{"compound": "coincidence interface of Rh(111) with N-terminated TiN(111)", "system": "16:13 surface unit cells, twist angle 13.9°, in-plane strain in TiN of -0.4% and -0.4%", "method": "r2SCAN meta-GGA", "remark": "an idealized interface", "closest Rh-N contact distance between the two sides of the interface [Å]": 1.98, "closest Rh-Ti contact distance between the two sides of the interface [Å]": 2.86}
{"compound": "coincidence interface of Rh(111) with Ta-terminated WC-type TaN(0001)", "system": "16:13 surface unit cells, twist angle 13.9°, in-plane strain in TaN of 1.5% and 1.5%", "method": "r2SCAN meta-GGA", "remark": "an idealized interface", "closest Rh-N contact distance between the two sides of the interface [Å]": 3.60, "closest Rh-Ta contact distance between the two sides of the interface [Å]": 2.46}